First-principles data

| Compound | Space group | System | Functional | Remark | Result | measured |
|---|---|---|---|---|---|---|
| O3V2 | R-3m | (0001)-plane biaxial strain: -0.8% | DFT (PBE) | - | density of states within about 0.2 eV of the Fermi level 0.428 states/eV per atom | - |
| Zr2MnCoSe2 | R3m | -3% biaxial strain in the (0001) plane | optB86b-vdW | doubtful | density of states within about 0.2 eV of the Fermi level 0.044 states/eV per atom | - |
| AgIn | P3m1 | +2.4% biaxial strain in the (0001) plane | DFT-LDA | doubtful: the k-mesh, or the interpolation on it, may be too coarse | density of states within about 0.2 eV of the Fermi level 0.352 states/eV per atom | - |
| MoNbO5 | Amm2 | P = 8 GPa | DFT (PBE) | - | density of states within about 0.2 eV of the Fermi level 0.259 states/eV per atom; spin polarisation near the Fermi level 14.11 %; largest spin moment on one atom 0.295 μB | - |
| Ge2IrNi3Si2 | Pm | - | DFT (PBE) | - | density of states within about 0.2 eV of the Fermi level 0.287 states/eV per atom | - |
| CGePbSn | R3m | - | LAK | - | density of states within about 0.2 eV of the Fermi level 0.182 states/eV per atom; mean Fermi velocity 4.457 10⁵ m/s | - |
| CrFe2IrTi4 | R3m | - | DFT (PBEsol) | - | density of states within about 0.2 eV of the Fermi level 0.621 states/eV per atom; spin polarisation near the Fermi level -26.82 %; largest spin moment on one atom 0.334 μB | - |
| BiO6Sr2Ta | P4/mmm | - | DFT (PBE) | - | density of states within about 0.2 eV of the Fermi level 0.109 states/eV per atom | - |
| AuO2 | Cmcm | uniaxial strain ε = -0.8% along [100] | PBE+D4 | - | density of states within about 0.2 eV of the Fermi level 0.772 states/eV per atom | - |
| half-Heusler CuMgSb | F-43m | +1.5% biaxial (001) strain at constant perpendicular cell length | AM05 | - | density of states within about 0.2 eV of the Fermi level 0.149 states/eV per atom; energy relative to the unstrained cell 4.342 meV/atom; mean in-plane stress, positive in tension 2.166 GPa | - |
| CuSe | P4/nmm | +0.8% uniaxial strain along [110] | DFT-LDA | - | density of states within about 0.2 eV of the Fermi level 0.674 states/eV per atom; mean Fermi velocity 4.751 10⁵ m/s | - |
| CSi | P63/mmc | - | DFT (PBE) | - | density of states within about 0.2 eV of the Fermi level 0.120 states/eV per atom; energy relative to the P3m1 structure 786.1 meV/atom | - |
| δ-NW | - | +3.6% uniaxial deformation along [1-100], cell otherwise fixed | AM05 | - | density of states within about 0.2 eV of the Fermi level 0.552 states/eV per atom; mean Fermi velocity 6.623 10⁵ m/s | - |
| Cu5ZnP2BiAs | Amm2 | - | DFT (PBE) | - | density of states within about 0.2 eV of the Fermi level 0.452 states/eV per atom | - |
| ordered In0.5Ga0.5 | Pm-3m | - | WC | - | density of states within about 0.2 eV of the Fermi level 0.407 states/eV per atom | - |
| InAsAl2N4 | P-42m | - | DFT (PBEsol) | - | density of states within about 0.2 eV of the Fermi level 0.136 states/eV per atom | - |
| N5Sc4Y | I4/mmm | uniaxial strain ε = +0.5% along [001] | DFT (PBE) | - | density of states within about 0.2 eV of the Fermi level 0.023 states/eV per atom; energy relative to the unstrained cell 0.304 meV/atom; uniaxial stress, positive in tension 1.544 GPa | - |
| AgNb | P-6m2 | - | DFT (PBE) | - | density of states within about 0.2 eV of the Fermi level 0.806 states/eV per atom; mean Fermi velocity 5.497 10⁵ m/s | - |
| AlMoRu2 | Fm-3m | P = 9 GPa | DFT (PBEsol) | - | density of states within about 0.2 eV of the Fermi level 0.837 states/eV per atom; mean Fermi velocity 2.669 10⁵ m/s | - |
| Ir3Ru7 | P-6m2 | - | r2SCAN meta-GGA | - | density of states within about 0.2 eV of the Fermi level 0.840 states/eV per atom | - |
| BaNbSb2 | I4/mmm | at the lattice parameters of BaWSb2 | DFT (PBEsol) | doubtful | density of states within about 0.2 eV of the Fermi level 0.563 states/eV per atom | - |
| VWCN | R3m | - | DFT (PBE) | - | density of states within about 0.2 eV of the Fermi level 0.452 states/eV per atom; mean Fermi velocity 4.439 10⁵ m/s; Drude plasma energy (mean over directions) 5.101 eV; Drude plasma energy (in the basal plane) 5.961 eV; Drude plasma energy (along c) 2.644 eV; resistivity times mean free path, ρλ (mean over directions) 9.342 10⁻¹⁶ Ω m² | - |
| W3MoC4 | Imm2 | -1.5% uniaxial strain along [100] | optB88-vdW | - | density of states within about 0.2 eV of the Fermi level 0.154 states/eV per atom | - |
| gamma-AlTi | P4/mmm | - | r2SCAN meta-GGA | - | density of states within about 0.2 eV of the Fermi level 0.806 states/eV per atom; mean Fermi velocity 4.045 10⁵ m/s; shear modulus (Hill average) 77.54 GPa; Young's modulus (Hill average) 191.8 GPa; elastic constant C11 212.4 GPa; elastic constant C12 64.63 GPa | AlTi (γ, P4/mmm): shear modulus 70.1 GPa, Young's modulus 185 GPa (298 K) |
| Co4Ge4HfTi | Cmmm | - | DFT (PBE) | - | density of states within about 0.2 eV of the Fermi level 0.684 states/eV per atom; shear modulus (Hill average) 65.28 GPa; Young's modulus (Hill average) 172.1 GPa; Poisson's ratio (Hill average) 0.318; longitudinal speed of sound in a polycrystal 5.309 km/s; transverse speed of sound in a polycrystal 2.742 km/s | - |
| ordered Hf0.8Zr0.2N | I4/mmm | (001)-plane biaxial strain: +1% | LAK | - | density of states within about 0.2 eV of the Fermi level 0.304 states/eV per atom | - |
| MoW2Zr | P2/m | [001], [010] shear strain component = +4.5% | DFT-LDA | - | density of states within about 0.2 eV of the Fermi level 0.780 states/eV per atom; mean Fermi velocity 4.978 10⁵ m/s | - |
| body-centered cubic Ta | - | P = 8 GPa | DFT (PBE) | - | density of states within about 0.2 eV of the Fermi level 1.294 states/eV per atom; mean Fermi velocity 6.153 10⁵ m/s | - |
| HfSnTe4 | P-3m1 | - | LDA (VWN) | - | density of states within about 0.2 eV of the Fermi level 0.376 states/eV per atom | - |
| fcc Ir | - | P = 5 GPa | r2SCAN meta-GGA | - | density of states within about 0.2 eV of the Fermi level 0.884 states/eV per atom; mean Fermi velocity 8.124 10⁵ m/s; melting point 2561 K | Ir (fcc, Fm-3m) at ambient pressure: melting point 2454 °C, or 2727 K |
| La2NiSb4Zn | P-4m2 | - | PW91 | - | density of states within about 0.2 eV of the Fermi level 0.324 states/eV per atom | - |
| C5WZr4 | R-3m | - | DFT (PBE) | - | density of states within about 0.2 eV of the Fermi level 0.235 states/eV per atom | - |